Computed values

Formula & Space group & System & Functional & Remark & Result \\
\hline
TiVC2 & P4/mmm & (110) surface, 4.2 Å film & PBEsol & - & mean distance to the nearest neighbour 2.042 Å; distance between the film's outermost nuclei 2.170 Å; shortest distance between two atoms 1.984 Å \\
In3PAsSb & Cm & (010) surface, 4.4 Å film & r2SCAN & - & mean distance to the nearest neighbour 2.568 Å; distance between the film's outermost nuclei 3.291 Å; shortest distance between two atoms 2.490 Å \\
Hf$_4$N$_3$(100) surface & I4/mmm, no. 139 & film 9.1 angstroms in thickness & PBE & - & mean distance to the nearest neighbour 2.207 Å; distance between the film's outermost nuclei 6.981 Å; shortest distance between two atoms 2.148 Å \\
ordered Sn$_{0.5}$Ge$_{0.5}$BrI & P2/m, no. 10 & free-standing 2D crystal, 1L & rVV10 & - & mean distance to the nearest neighbour 2.977 Å; height between the outermost atoms 3.937 Å; lattice constant a 4.272 Å; lattice constant b 7.455 Å \\
ordered AlAs$_{0.5}$P$_{0.5}$(11-20) surface & P3m1, no. 156 & film 11.9 angstroms in thickness & PBE & - & mean distance to the nearest neighbour 2.385 Å; distance between the film's outermost nuclei 10.56 Å; shortest distance between two atoms 2.318 Å \\
zinc-blende CdS(110) surface & F-43m, no. 216 & film 8.2 angstroms in thickness & PBEsol & - & mean distance to the nearest neighbour 2.464 Å; distance between the film's outermost nuclei 6.531 Å; shortest distance between two atoms 2.449 Å \\
BaCa2Sb2 & P-3m1 & (11-20) surface, 7.6 Å film & LDA & - & mean distance to the nearest neighbour 3.123 Å; distance between the film's outermost nuclei 5.114 Å; shortest distance between two atoms 3.022 Å \\
Zn5S4Te & I-4m2 & (100) surface, 5.9 Å film & r2SCAN & - & mean distance to the nearest neighbour 2.318 Å; distance between the film's outermost nuclei 4.700 Å; shortest distance between two atoms 2.272 Å \\
Tl3Br2I & P-6m2 & (11-20) surface, 9.1 Å film & PBEsol & - & mean distance to the nearest neighbour 3.118 Å; distance between the film's outermost nuclei 6.850 Å; shortest distance between two atoms 3.039 Å \\
CaMn5S6 & C2/m & (100) surface, 5.5 Å film & PBE & not the ground state & mean distance to the nearest neighbour 2.353 Å; distance between the film's outermost nuclei 4.022 Å; shortest distance between two atoms 2.282 Å \\
LaYC$_2$I$_2$ & Cm, no. 8 & free-standing 2D crystal, thickness of 2 layers & PBE+D3(BJ) & - & mean distance to the nearest neighbour 2.302 Å; height between the outermost atoms 17.78 Å; mean spacing of the layers 10.58 Å \\
CaCdS$_2$O$_8$(010) surface & Amm2, no. 38 & film 10.4 angstroms in thickness & PBEsol & - & mean distance to the nearest neighbour 1.621 Å; distance between the film's outermost nuclei 9.298 Å; shortest distance between two atoms 1.461 Å \\
AuAg & P-6m2 & (11-20) surface, 7.3 Å film & PBE & - & mean distance to the nearest neighbour 2.824 Å; distance between the film's outermost nuclei 5.730 Å; shortest distance between two atoms 2.793 Å \\
GeIn$_2$Te$_4$ & R3m, no. 160 & free-standing 2D crystal, 1L & r2SCAN+rVV10 & - & mean distance to the nearest neighbour 2.888 Å; height between the outermost atoms 10.59 Å; lattice constant a 4.193 Å \\
NiFe & P2/m & (001) surface, 6.2 Å film & PBE & - & mean distance to the nearest neighbour 2.482 Å; distance between the film's outermost nuclei 4.034 Å; shortest distance between two atoms 2.481 Å \\
ordered InP$_{0.4}$Sb$_{0.6}$(100) surface & Imm2, no. 44 & film 6.6 angstroms in thickness & r2SCAN & - & mean distance to the nearest neighbour 2.637 Å; distance between the film's outermost nuclei 5.173 Å; shortest distance between two atoms 2.522 Å \\
Re$_3$Ni(0001) surface & P6$_3$/mmc, no. 194 & film 6.6 angstroms in thickness & PBE & - & mean distance to the nearest neighbour 2.626 Å; distance between the film's outermost nuclei 4.267 Å; shortest distance between two atoms 2.615 Å \\
ordered InP$_{0.5}$Sb$_{0.5}$(11-20) surface & P3m1, no. 156 & film 6.7 angstroms in thickness & PBE & - & mean distance to the nearest neighbour 2.631 Å; distance between the film's outermost nuclei 5.240 Å; shortest distance between two atoms 2.530 Å \\
PtNiSi$_2$(010) surface & Pmc2$_1$, no. 26 & film 5.9 angstroms in thickness & PBE & - & mean distance to the nearest neighbour 2.325 Å; distance between the film's outermost nuclei 4.609 Å; shortest distance between two atoms 2.300 Å \\
Ta$_2$NbAl$_9$(100) surface & C2/m, no. 12 & film 12.7 angstroms in thickness & LDA & - & mean distance to the nearest neighbour 2.675 Å; distance between the film's outermost nuclei 11.64 Å; shortest distance between two atoms 2.610 Å \\
α-quartz GeO$_2$(0001) surface & - & film 9.5 angstroms in thickness & PBEsol & - & mean distance to the nearest neighbour 1.744 Å; distance between the film's outermost nuclei 7.098 Å; shortest distance between two atoms 1.736 Å \\
HfSSe & P3m1, no. 156 & free-standing 2D crystal, thickness of 3 layers & PBE+D3(BJ) & - & mean distance to the nearest neighbour 2.580 Å; height between the outermost atoms 14.88 Å; mean spacing of the layers 5.883 Å \\
Ga4Se3S & Cm & sheet, 1 layer & r2SCAN+D3(BJ) & - & mean distance to the nearest neighbour 2.407 Å; height between the outermost atoms 4.798 Å; lattice constant a 3.708 Å; lattice constant b 6.418 Å \\
ordered Cs$_{0.5}$Na$_{0.5}$Cl(11-20) surface & R-3m, no. 166 & film 6.7 angstroms in thickness & PBE & - & mean distance to the nearest neighbour 2.944 Å; distance between the film's outermost nuclei 5.102 Å; shortest distance between two atoms 2.737 Å \\